Computed values

With LAK on r2SCAN geometries, we obtain for an O atom (bonded to 1 In and 1 Ga at 1.80 to 2.00 Å) in InGaZnO₄ in a low-density amorphous state at 5.53 g/cm³ (quenched structure 6, no defects) (remark: such values missed their lab check; a learned potential made the glass) a ¹⁷O quadrupole coupling constant (C_Q) of 4.46 MHz.